Calculated properties

When As substituting for P in rock-salt InP (Fm-3m) (1 in 27) is calculated with optB88-vdW (remark: doubtful), the density of states N(E) averaged over approximately E_F ± 0.4 eV is 0.433 states/eV per atom.
When a (010) slab of ordered Cd0.8Hg0.2S0.8Se0.2 (Cm) (4.2 Å film) is calculated with DFT-PBEsol, the γ_surf is 0.31 J/m2.
We ran hybrid DFT (HSE06) on a (11-20) slab of ordered In0.8Al0.2As0.6Sb0.4 (R3m) (4.4 Å film) and found that its calculated direct band gap is 2.180 eV.
When a neutral La-on-Zr antisite in LaZr2CrN4 (P2_1/m) (32-atom cell) is calculated with hybrid DFT (HSE06) (remark: doubtful: differences from other cells or methods may come from unequal k-meshes, smearings or other settings), the largest local magnetic moment (spin contribution) is 2.315 μB.
When ordered In0.2Al0.2Ga0.6Sb (Cm) is calculated with r²SCAN+D4 (remark: doubtful), the Im(ñ) at 589 nm is 1.506.
We ran BLYP on a (110) slab of ScFeIrRh (F-43m) (6.5 Å film) and found that its magnetic moment per atom is 0.96 μB per atom.
We ran DFT (r2SCAN) on Cs2SnBr2Cl2I2 (Fmmm) (remark: doubtful) and found that its hole effective mass (harmonic mean over directions) is 0.990 m_0.
We ran r²SCAN+rVV10 on Pb substituting for Al (4-fold site) in Al4TiO8 (C2/m) (1 in 12) and found that its net spin magnetic moment per cell is 1 μB and its largest local magnetic moment (spin contribution) is 0.154 μB.